Compound & Case & Functional & Remark & Activation energy (E$_a$) relative to the adsorbed reactant state [eV] \\
\hline
the reaction CH3CH(CH3)OH* → CH3C(CH3)OH* + H* on Mo(110) precovered with 5.3 Br per nm² & 1.12 nm² cell & RPBE//rev-vdW-DF2 & the layer rearranges into a higher form than its reference, and a lower one may exist; the reactant is unbound in this method, so this means little & 1.71 \\
AlI$_3$* dissociation to AlI$_2$* + I* on the Al/Ni termination of NiAl(110), EtCp-precovered at 3.0 nm⁻² & cell cross-section 1.64 nm^2 & RPBE//rev-vdW-DF2 & an adsorbed state may be short-lived; it may split as it lands; the saddle has no imaginary mode on a rigid slab & 2.00 \\